{"compound": "zinc blende indium phosphide", "space_group": "F-43m, #216", "system": "Si-vacancy pair (Si_In–V_P), charge +1, spin 1/2, about Cs symmetry, nucleus: In with 3 P at 2.59 to 2.67 Å and 1 In at 3.22 Å, 4.13 Å from the atom with the most spin, mean of 2 alike", "method": "HSE06 hybrid DFT", "remark": "the isotropic part lacks core polarization", "smallest-magnitude principal value of the ¹¹⁵In hyperfine tensor [MHz]": 218, "A(¹¹⁵In) principal value (second largest in magnitude) [MHz]": 224, "largest-magnitude principal value of the ¹¹⁵In hyperfine tensor [MHz]": 243}
{"compound": "bixbyite indium oxide", "space_group": "Ia-3, #206", "system": "C-H pair (C_O–H_i), charge 0, spin 1/2, about C1 symmetry, nucleus: In with 5 O at 2.12 to 2.22 Å, 1 H at 2.21 Å and 1 C at 2.48 Å, 2.48 Å from the atom with the most spin", "method": "HSE06 hybrid DFT", "remark": "this charge is never the stable one; the isotropic part lacks core polarization", "smallest-magnitude principal value of the ¹¹⁵In hyperfine tensor [MHz]": 9.15, "A(¹¹⁵In) principal value (second largest in magnitude) [MHz]": 12.3, "largest-magnitude principal value of the ¹¹⁵In hyperfine tensor [MHz]": 80.8}